Computed values

1. Zn₁₀Ag₂Sc (Fmmm): DFT (r2SCAN) nearest neighbours (Zn–Zn) 2.54 Å, nearest neighbours (Ag–Zn) 2.62 Å, nearest neighbours (Sc–Zn) 3.08 Å
2. CsMgCl₃·6H₂O (C2/c): DFT (r2SCAN) nearest neighbours (O–H) 0.97 Å, nearest neighbours (Mg–O) 2.06 Å, nearest neighbours (H–Cl) 2.19 Å, nearest neighbours (Cs–Cl) 3.37 Å
3. SnRbSeS₂ (P1̄): r²SCAN+rVV10 nearest neighbours (Se–Se) 2.38 Å, nearest neighbours (Sn–S) 2.41 Å, nearest neighbours (Rb–S) 3.35 Å
4. AuCuBa₂O₄ (P4/mmm): DFT (r2SCAN) nearest neighbours (Cu–O) 1.91 Å, nearest neighbours (Au–O) 1.97 Å, nearest neighbours (Ba–O) 2.77 Å
5. Ga₄Ti₂Er (I4/mmm): DFT (r2SCAN) nearest neighbours (Ga–Ga) 2.59 Å, nearest neighbours (Ti–Ti) 2.76 Å, nearest neighbours (Er–Ga) 2.87 Å
6. Zn₂Ag (Cmcm): DFT (r2SCAN) nearest neighbours (Zn–Zn) 2.67 Å, nearest neighbours (Ag–Zn) 2.74 Å
7. InPd₂Zr₂ (P4₂/mnm): DFT (r2SCAN) nearest neighbours (Zr–Pd) 2.74 Å, nearest neighbours (Pd–In) 2.95 Å
8. In₅PtZr (P4/mmm): DFT (r2SCAN) nearest neighbours (Pt–In) 2.77 Å, nearest neighbours (In–In) 3.04 Å, nearest neighbours (Zr–In) 3.12 Å